Q: What does transition-state theory on r2SCAN+rVV10 give for the reaction [C2H3O2]* + Ru(C6H6)(chd) → [C2H3O2]Ru(C6H6)* + chd (Ru(C6H6)(chd) = (benzene)(1,3-cyclohexadiene)ruthenium) at a full inhibitor layer of acetic acid (bound by AcOH → C2H3O2* + ½ H2; 5.6 per nm²), less one molecule per cell, on bare TiN(100) slab (supercell area 1.78 nm², p$_{gas}$ = 10 Pa) (remark: not checked against measurements; from a constrained structure, not a true saddle; its electronic state is in doubt; with estimated vibrations)?
A: The log10 of the attempt frequency for reaction from the adsorbed state in s⁻¹ at 250 °C is 13.0 and the log10 of the rate constant from the adsorbed state in s⁻¹ at 250 °C is -28.2.

Task: estimate the transition-state theory on r2SCAN+rVV10 result for the reaction Mo(NMe2)4 → Mo(NMe2)3* + NMe2* (Mo(NMe2)4 = tetrakis(dimethylamido)molybdenum) at a full inhibitor layer of butanethiol (bound by BuSH → C4H9* + S* + ½ H2; 2.7 per nm²), less one molecule per cell, on clean W(110) (supercell area 1.48 nm², p$_{gas}$ = 10 Pa) (remark: not checked against measurements; from a constrained structure, not a true saddle; the inhibitors move aside, over an unknown barrier; the top may be a constrained point on the way into the layer; with estimated vibrations).
Answer: log10 of the attempt frequency for reaction from the adsorbed state in s⁻¹ at 250 °C 9.0 and log10 of the rate constant from the adsorbed state in s⁻¹ at 250 °C 0.1

Q: What does transition-state theory on r2SCAN+rVV10 give for the reaction Mo(CO)6 → Mo(CO)5* + CO at a full inhibitor layer of 1,2,4-triazole (bound by triazole + OH* → C2H2N3* + H2O; 3.4 per nm²), less one molecule per cell, on amorphous SiO2 with 4.1 OH per nm² (1.45 nm² cell, gas at 10 Pa) (remark: not checked against measurements; one patch of a glass that a learned potential made; the slab has a lower form; with estimated vibrations)?
A: The log10 of the attempt frequency for reaction from the adsorbed state in s⁻¹ at 250 °C is 12.1 and the log10 of the rate constant from the adsorbed state in s⁻¹ at 250 °C is -4.8.

Q: What does transition-state theory on r2SCAN+rVV10 give for the reaction Hf(NMe2)4 → Hf(NMe2)3* + NMe2* (Hf(NMe2)4 = tetrakis(dimethylamido)hafnium) at a full inhibitor layer of bis(dimethylamino)dimethylsilane (bound by SiMe2(NMe2)2 → SiC6H17N2* + ½ H2; 1.9 per nm²) on clean Ru(0001) (supercell area 1.57 nm², p$_{gas}$ = 10 Pa) (remark: not checked against measurements; from a constrained structure, not a true saddle; the inhibitors move aside, over an unknown barrier; with estimated vibrations)?
A: The log10 of the attempt frequency for reaction from the adsorbed state in s⁻¹ at 250 °C is 8.6 and the log10 of the rate constant from the adsorbed state in s⁻¹ at 250 °C is -14.4.

Task: estimate the transition-state theory on r2SCAN+rVV10 result for the reaction [O]* + MoO2Cl2 → Cl* + [O]MoO2Cl* at a full inhibitor layer of acetic acid (bound by AcOH → C2H3O* + O* + ½ H2; 3.9 per nm²) on bare Mo(110) (1.54 nm² cell, gas at 10 Pa) (remark: not checked against measurements; an unconfirmed saddle; with estimated vibrations).
Answer: log10 of the attempt frequency for reaction from the adsorbed state in s⁻¹ at 400 °C 13.2 and log10 of the rate constant from the adsorbed state in s⁻¹ at 400 °C 2.8

Task: estimate the transition-state theory on r2SCAN+rVV10 result for the reaction Ru(PhEt)(Et-chd·H)* + H2 → RuH(PhEt)(Et-chd·H)* + H* (with that H on an atom that held the fragment) on a-Al$_2$O$_3$ (OH coverage 7.2 nm⁻²) after O-H(surf) + Ru(PhEt)(Et-chd)(g) → O-Ru(PhEt)(Et-chd·H)(surf) (supercell area 1.11 nm², p$_{gas}$ = 10 Pa) (remark: not checked against measurements; a lower path may exist; one patch of a glass that a learned potential made; the adsorbed and transition states count from slightly different forms of the surface; the reference surface relaxed to a lower form; the slab has a lower form; the surface rearranged as it relaxed; with estimated vibrations).
Answer: log10 of the attempt frequency for reaction from the adsorbed state in s⁻¹ at 250 °C 11.7 and log10 of the rate constant from the adsorbed state in s⁻¹ at 250 °C 3.3

Q: What does transition-state theory on r2SCAN+rVV10 give for the reaction [C7H5O2]* + HfCl4 → Cl* + [C7H5O2]HfCl3 at a full inhibitor layer of benzoic acid (bound by PhCOOH + NH2* → C7H5O2* + NH3; 4.3 per nm²), less one molecule per cell, on a-Si$_3$N$_4$ with 4.3 NH$_2$/nm² and 4.3 NH/nm² (supercell area 1.16 nm², p$_{gas}$ = 10 Pa) (remark: not checked against measurements; its edge-sharing tetrahedra may be unusually reactive; one patch of a glass that a learned potential made; the slab has a lower form; with estimated vibrations)?
A: The log10 of the attempt frequency for reaction from the adsorbed state in s⁻¹ at 250 °C is 10.8 and the log10 of the rate constant from the adsorbed state in s⁻¹ at 250 °C is -6.9.

Task: estimate the transition-state theory on r2SCAN+rVV10 result for the reaction [C5H13O2Si]* + Ru(tmm)(CO)3 → [C5H13O2Si]Ru(tmm)(CO)2* + CO (Ru(tmm)(CO)3 = tricarbonyl(trimethylenemethane)ruthenium) at a full inhibitor layer of trimethoxy(propyl)silane (bound by Si(nPr)(OMe)3 + H* → SiC5H13O2* + CH4O; 2.5 per nm²), less one molecule per cell, on a-HfO$_2$ with a surface OH coverage of 6.7 per nm² (supercell area 1.19 nm², p$_{gas}$ = 10 Pa) (remark: not checked against measurements; an unconfirmed saddle; one patch of a glass that a learned potential made; with estimated vibrations).
Answer: log10 of the attempt frequency for reaction from the adsorbed state in s⁻¹ at 250 °C 11.9 and log10 of the rate constant from the adsorbed state in s⁻¹ at 250 °C -5.1

Task: estimate the transition-state theory on r2SCAN+rVV10 result for the reaction [C5H4N]* + Ru(dmbd)(CO)3 → [C5H4N]Ru(dmbd)(CO)2* + CO (Ru(dmbd)(CO)3 = tricarbonyl(2,3-dimethylbutadiene)ruthenium) at a full inhibitor layer of pyridine (bound by pyridine → C5H4N* + ½ H2; 4.7 per nm²), less one molecule per cell, on clean Cu(111) (supercell area 1.48 nm², p$_{gas}$ = 10 Pa) (remark: not checked against measurements; from a constrained structure, not a true saddle; with estimated vibrations).
Answer: log10 of the attempt frequency for reaction from the adsorbed state in s⁻¹ at 250 °C 11.1 and log10 of the rate constant from the adsorbed state in s⁻¹ at 250 °C -27.5

Q: What does transition-state theory on r2SCAN+rVV10 give for the reaction O-H* + MoO2Cl2 → O-MoO2Cl* + HCl at a full inhibitor layer of butanethiol (bound by BuSH + OH* → C4H9S* + H2O; 4.1 per nm²), less one molecule per cell, on a-WO$_3$ surface (4.1 OH nm⁻²) representing the native oxide of tungsten (supercell area 1.46 nm², p$_{gas}$ = 10 Pa) (remark: not checked against measurements; one patch of a glass that a learned potential made; with estimated vibrations)?
A: The log10 of the attempt frequency for reaction from the adsorbed state in s⁻¹ at 400 °C is 13.2 and the log10 of the rate constant from the adsorbed state in s⁻¹ at 400 °C is 4.4.